First-principles data

Pn-3m Cu2O(111) on Pbcn CaNb2O6(100) was studied in r2SCAN+rVV10, where its interfacial work of separation equals 0.78 J/m², its shortest distance across the interface equals 1.88 Å and its potential step due to the interface dipole equals 2.31 eV.

the ScSi/Si (110) interface, with Er segregated at the interface was studied in r2SCAN, where its specific interface energy γi equals 0.27 J/m².

Within r2SCAN+rVV10, a TaN (10-10) (P-6m2)/bcc Cr (100) junction is found to have an interfacial work of separation of 4.35 J/m², a shortest distance across the interface of 1.93 Å and a work function difference (TaN minus Cr) of 1.59 eV.

Ag(001) on NbC(001) (rock salt structure) was studied in r2SCAN+rVV10, where its interfacial work of separation equals 1.64 J/m², its work of adhesion (limited to the metal's work of cohesion) equals 1.64 J/m², its Young–Dupré contact angle equals 74 degrees and its interfacial separation equals 2.44 Å.

a cubic SrPd2 (111)/trigonal Ag2BaS2 (0001) junction was studied in r2SCAN+rVV10 (remark: this method failed a lab check: work of separation), where its interfacial work of separation equals 2.10 J/m².

a cubic ScPt3 (100)/orthorhombic Pt3Ge2 (001) junction was studied in r2SCAN+rVV10, where its interfacial work of separation equals 3.26 J/m², its shortest distance across the interface equals 2.35 Å and its work function difference (ScPt3 minus Pt3Ge2) equals -0.29 eV.

Within r2SCAN+rVV10, Fm-3m Pt(111) on I4/mmm Na4OI2(001) (remark: this method failed a lab check: work of separation) is found to have an interfacial work of separation of 0.72 J/m².

I-42m Cu2CdGeSe4(001) on P4/nmm SnO(001) was studied in r2SCAN+rVV10 with HSE06 band edges, where its valence-band edge of Cu2CdGeSe4 above that of SnO equals -0.23 eV and its conduction-band edge of Cu2CdGeSe4 above that of SnO equals 0.35 eV.

PdGe(001)/Ge(111) contact with P dopant atoms on interfacial Ge sites (sheet concentration of 1.2×10¹⁴ atoms/cm²) was studied in r2SCAN (remark: the reference site may not be converged; an idealized interface; this method failed its lab check), where its E_seg (from bulk Ge) equals -1.20 eV, its E_seg (relative to bulk PdGe) equals -0.73 eV and its ΔE for impurity transfer (bulk Ge → bulk PdGe) equals -0.47 eV.

Within r2SCAN, the NbNi3/SiGe (110) interface is found to have a specific interface energy γi of 0.40 J/m².

Within r2SCAN+rVV10, a cubic GeTe (100)/cubic ZnGa2O4 (100) junction is found to have a shortest distance across the interface of 1.90 Å and a potential step due to the interface dipole of -0.70 eV.

Within r2SCAN+rVV10, a tetragonal AlInAs2 (100) [zincblende (110)]/tetragonal ZnSnP2 (110) junction is found to have an interfacial work of separation of 1.89 J/m², a minimum film–substrate interatomic distance of 2.35 Å and an interface dipole barrier of -0.06 eV.